DFT (r2SCAN) run on SrTiCl6 (P1, No. 1) finished: calculated band gap = 2.4 eV